Simulation summary

Mo3Al8 in C2/m, (401) surface, ending in Mo3Al8 over Mo3Al8
functional: r²SCAN
WF: 4.33 eV